bare W(110), reaction [C4H9S]* + Ta(NMe2)5 → NMe2* + [C4H9S]Ta(NMe2)4 (Ta(NMe2)5 = pentakis(dimethylamido)tantalum) at a full inhibitor layer of butanethiol (bound by BuSH → C4H9S* + ½ H2; 6.1 per nm²), 1.48 nm² cell, gas at 10 Pa; transition-state theory on r2SCAN+rVV10 (remark: not checked against measurements; a surface atom is drawn up, over an unknown barrier; an inhibitor lifts off the surface, over an unknown barrier; from a constrained structure, not a true saddle; with estimated vibrations); Arrhenius activation energy of the reaction from the adsorbed state (250 °C): 9.96 eV; log10 of the prefactor of the reaction from the adsorbed state in s⁻¹ (250 °C): 9.6; log10 of the rate constant of the reaction from the adsorbed state in s⁻¹ (250 °C): -86.3; log10 of the reaction probability per collision (250 °C): -101.8
a-SiO2 (4.1 Si-CH3/nm²), reaction Mo(PhEt)2 → Mo(PhEt)* + PhEt (Mo(PhEt)2 = bis(ethylbenzene)molybdenum), 10 Pa gas pressure, 1.45 nm² cell; transition-state theory on optB88-vdW//r2SCAN+rVV10 (remark: r2SCAN+rVV10 missed its lab check on sticking probabilities; a higher saddle may lie on the way; a lower path may exist; an unconfirmed saddle; from a constrained structure, not a true saddle; may include the release of crowding strain; one patch of a glass that a learned potential made; the slab may have a lower form); Arrhenius activation energy of the reaction from the adsorbed state (250 °C): 1.63 eV; log10 of the rate constant of the reaction from the adsorbed state in s⁻¹ (250 °C): -1.9; log10 of the reaction probability per collision (250 °C): -18.7
amorphous HfO2 with 6.7 OH per nm², carrying the product of Ru(chd)(CO)3 → Ru(chd)(CO)2* + CO, reaction Ru(chd)(CO)2* + H2 → Ru(chd)(CO)2(H2) (which leaves the surface), 1.19 nm² cell, gas at 10 Pa; transition-state theory on r2SCAN+rVV10 (remark: not checked against measurements; one patch of a glass that a learned potential made); Arrhenius activation energy of the reaction from the adsorbed state (250 °C): 0.53 eV; log10 of the prefactor of the reaction from the adsorbed state in s⁻¹ (250 °C): 12.2; log10 of the rate constant of the reaction from the adsorbed state in s⁻¹ (250 °C): 7.1; log10 of the reverse rate constant in s⁻¹ (250 °C): 9.5; Arrhenius activation energy of desorption of the gaseous product (250 °C): 0.81 eV; log10 of the prefactor of desorption of the gaseous product in s⁻¹ (250 °C): 17.7
pristine (100) surface of TiC, reaction Mo(CO)6 → Mo(CO)5* + CO*, 10 Pa gas pressure, 1.21 nm² cell; transition-state theory on optB88-vdW//r2SCAN+rVV10 (remark: r2SCAN+rVV10 missed its lab check on sticking probabilities; the saddle may be that of another motion); Arrhenius activation energy of the reaction from the adsorbed state (250 °C): 0.67 eV; log10 of the rate constant of the reaction from the adsorbed state in s⁻¹ (250 °C): 7.6; log10 of the reverse rate constant in s⁻¹ (250 °C): 7.4; log10 of the forward rate per site in s⁻¹, ignoring the reverse reaction (250 °C): 2.4
pristine (100) surface of TiN, reaction [C6H6N]* + WCl5 → Cl* + [C6H6N]WCl4 at a full inhibitor layer of aniline (bound by aniline → C6H6N* + ½ H2; 4.5 per nm²), 10 Pa gas pressure, 1.78 nm² cell; transition-state theory on r2SCAN+rVV10 (remark: not checked against measurements; from a constrained structure, not a true saddle; its electronic state is in doubt; the adsorbed precursor is ionized, so this holds only at about one per cell; the top may be a constrained point on the way into the layer; with estimated vibrations); Arrhenius activation energy of the reaction from the adsorbed state (400 °C): 1.69 eV; log10 of the prefactor of the reaction from the adsorbed state in s⁻¹ (400 °C): 11.0; log10 of the rate constant of the reaction from the adsorbed state in s⁻¹ (400 °C): -1.7
(110) face of molybdenum with a half monolayer of atomic oxygen adsorbed in threefold hollow positions (2×1 periodicity), reaction [C4H9S]* + HfCl4 → Cl* + [C4H9S]HfCl3 at a full inhibitor layer of butanethiol (bound by BuSH → C4H9S* + ½ H2; 5.0 per nm²), 10 Pa gas pressure, 1.82 nm² cell; transition-state theory on r2SCAN+rVV10 (remark: not checked against measurements; from a constrained structure, not a true saddle; the products lie above the transition state; the top may be a constrained point on the way into the layer; with estimated vibrations); Arrhenius activation energy of the reaction from the adsorbed state (250 °C): 1.25 eV; log10 of the prefactor of the reaction from the adsorbed state in s⁻¹ (250 °C): 12.6; log10 of the rate constant of the reaction from the adsorbed state in s⁻¹ (250 °C): 0.6; log10 of the reaction probability per collision (250 °C): -12.1
Si0.5Ge0.5(100), with OH on each dimer's Si and H on its Ge, on alternate sides of the row, reaction O-H* + MoCl5 → O-MoCl4* + HCl at a full inhibitor layer of (dimethylamino)trimethylsilane (bound by SiMe3(NMe2) + H* → SiC3H9* + C2H7N; 3.3 per nm²), less one molecule per cell,, 1.22 nm² cell, gas at 10 Pa; transition-state theory on r2SCAN+rVV10 (remark: not checked against measurements; an electron may have moved between the precursor and the surface; one random arrangement of the alloy; with estimated vibrations); Arrhenius activation energy of the reaction from the adsorbed state (400 °C): 0.82 eV; log10 of the prefactor of the reaction from the adsorbed state in s⁻¹ (400 °C): 11.6; log10 of the rate constant of the reaction from the adsorbed state in s⁻¹ (400 °C): 5.5; log10 of the reverse rate constant in s⁻¹ (400 °C): 7.1; log10 of the reaction probability per collision (400 °C): -3.6
Si(100)-(2×1), with one H on each dimer atom, carrying the product of Si-H* + MoCp2H2 → Si-MoH2(C5H5)* + CpH, reaction MoH2(C5H5)* + H2 → MoH3* + CpH, 10 Pa gas pressure, 1.18 nm² cell; transition-state theory on ωB97M-V//r2SCAN+rVV10 (remark: not checked against measurements; a barrierless path may exist; a higher saddle may lie on the way; the precursor's own reaction is doubtful; the saddle covers only part of the step); Arrhenius activation energy of the reaction from the adsorbed state (250 °C): 1.65 eV; log10 of the rate constant of the reaction from the adsorbed state in s⁻¹ (250 °C): -7.5; log10 of the reverse rate constant in s⁻¹ (250 °C): -0.5; log10 of the forward rate per site in s⁻¹, ignoring the reverse reaction (250 °C): -13.9